Calculated properties

We ran PBE+D3(BJ) on TaWSe2Te2 (P-6m2, hexagonal) (+0.75% biaxial strain in the (0001) plane) and found that its lattice parameter a is 3.420 angstrom, its cell parameter along the c axis is 13.41 angstrom, its mass density is 9.512 g/cm³, its ⟨dNN⟩ is 2.671 angstrom, its smallest first-neighbour distance of tellurium is 2.778 angstrom and its longest Te bond length in the first coordination shell is 2.778 angstrom.
When CaBaTi2O6 (P4/mmm) is calculated with DFT (PBE), the lattice parameter a is 3.963 angstrom, the cell parameter along the c axis is 7.909 angstrom, the mass density is 4.935 g/cm³ and the ⟨dNN⟩ is 2.122 angstrom.